Simulation summary

Q: What does r2SCAN give for an O atom (bonded to 2 In and 1 Zn; 3.95 Å from the defect) at interstitial H (charge -1; as a hydroxyl; nearest metals In at 2.4 Å, In at 2.5 Å, Zn at 2.6 Å, Zn at 2.8 Å and Ga at 3.1 Å) in low-density amorphous InGaZnO<sub>4</sub> (5.24 g/cm³) (remark: such values missed their lab check; a learned potential made the glass; metals trap two of the electrons, and in HSE06 such forms are almost never as stable as charge +1; includes a lasting rearrangement of the glass)?
A: The ¹⁷O quadrupolar coupling constant C_Q is 5.87 MHz and the EFG asymmetry parameter η is 0.50.